| formula | case | method | remark | initial-state O 1s binding-energy shift (relative to its element's mean in the defect-free film) [eV] | initial-state O 1s binding-energy shift (relative to the same atom without the defect) [eV] |
|---|---|---|---|---|---|
| low-density a-InGaZnO4 (ρ = 5.24 g/cm³) | O atom (bonded to 2 In and 1 Zn; 3.00 Å from the defect) at interstitial H (charge -1; as H on metal; nearest metals Ga at 1.6 Å, Zn at 1.8 Å, Ga at 3.0 Å, Zn at 3.2 Å and Ga at 3.3 Å) | r2SCAN | not checked against measurements; a learned potential made the glass; usually not the lowest form at this charge; without the cell's charged background, about 0.2 eV higher per unit of positive charge; with the core hole its sign may differ | -0.06 | 0.12 |